Computed values

| crystal | case | method | remark | dopant donor level below the conduction-band bottom [eV] | defect's deepest level, from the nearer band edge [eV] |
|---|---|---|---|---|---|
| P-phase sodium niobate | F_O | a hydrogen-like model (on r2SCAN's band mass) | a hydrogen-like estimate | 0.00 | 0.00 |